Simulation summary

transition-state theory on RPBE run on a single Co adatom on Cu(100) with a quarter monolayer of O (remark: not checked against measurements; the search for paths was incomplete; the added element's arrangement is assumed; the prefactor is assumed, and may be tenfold off) finished: hopping rate per path in the easiest direction at 25 °C = 9e-11 s⁻¹, hopping rate per path in the easiest direction at 100 °C = 4.4e-06 s⁻¹, hopping rate per path in the easiest direction at 250 °C = 1.1 s⁻¹, hopping rate per path in the easiest direction at 400 °C = 1100 s⁻¹
transition-state theory on r2SCAN+rVV10 run on a single H adatom on bare TiC(100) (remark: this method missed its lab check on barriers) finished: hopping rate per path in the easiest direction at 25 °C = 2e-06 s⁻¹, hopping rate per path in the easiest direction at 100 °C = 0.0076 s⁻¹, hopping rate per path in the easiest direction at 250 °C = 89 s⁻¹, hopping rate per path in the easiest direction at 400 °C = 16000 s⁻¹